First-principles data

| Crystal | Space group | Case | Functional | Remark | Result |
|---|---|---|---|---|---|
| Mg4CuGa | I422 | - | LDA (VWN) | - | density of states within about 0.2 eV of the Fermi level 0.375 states/eV per atom |
| ZnIn2O4 | Imma | with the lattice vectors of ZnGa2O4 | r2SCAN meta-GGA | - | theoretical band gap 1.54 eV |
| MgNi2Al | P4/mmm | with the lattice vectors of MgPt2Al | r2SCAN meta-GGA | - | density of states within about 0.2 eV of the Fermi level 0.544 states/eV per atom; mean Fermi velocity 4.452 10⁵ m/s; Drude plasma energy (mean over directions) 5.334 eV; Drude plasma energy (in the basal plane) 5.088 eV; Drude plasma energy (along c) 5.795 eV; resistivity times mean free path, ρλ (mean over directions) 10.20 10⁻¹⁶ Ω m² |
| Sr3Ga3Ge2SbO14 | P321 | under biaxial strain of +1.5% in the (0001) plane | DFT (PBEsol) | - | lowest optical phonon at the zone centre (negative if imaginary) 39.42 cm⁻¹; mean electronic relative permittivity 3.530; long-wavelength refractive index (mean over directions) 1.879; birefringence (extraordinary less ordinary index) 0.014 |
| Rb2GeCl5Br | I4mm | - | DFT (PBEsol) | doubtful | hole mass (harmonic mean over directions) 1.224 m_e |
| HgBe3S2Se2 | Pmm2 | - | r2SCAN meta-GGA | - | density 5.102 g/cm³; mean distance to the nearest neighbour 2.221 Å; lattice constant a 3.646 Å; lattice constant b 3.680 Å; lattice constant c 10.91 Å; mean distance from the Be site to its 4 nearest neighbours 2.196 Å |
| NaYSSe | R3m | - | DFT-LDA | - | mean electron effective mass 0.48 m_e |
| BaCaC4N4S4 | C2 | - | HSE06 hybrid DFT | - | formation energy -0.47 eV/atom |